Simulation summary

formula, symmetry, system, functional, density of states within about 0.2 eV of the Fermi level [states/eV per atom], spin polarisation near the Fermi level [%], largest spin moment on one atom [μB], energy relative to the unstrained cell [meV/atom], "mean in-plane stress, positive in tension [GPa]"
ordered Ta0.5Nb0.5MnRu2, R-3m, "biaxial ε_∥ = -3%, (0001) plane", PBE, 0.742, 68.76, 3.399, 37.62, -13.73